Simulation summary

## YSc2AlN4 (Cm), +1.5% biaxial strain in the (100) plane, other dimensions held
r2SCAN+rVV10 results
me*: 0.32 mₑ

## ordered Ge₀.₂Si₀.₈ (R3m, no. 160), (0001) in-plane biaxial strain of -0.75%
DFT (PBEsol) results
me*: 0.26 mₑ

## HfGeO₄ (Cmmm, no. 65), under biaxial strain of +2% in the (001) plane, other dimensions fixed
DFT (PBE) results
me*: 0.34 mₑ

## MgCdZn3Se5 (R3m)
RPBE results
me*: 0.13 mₑ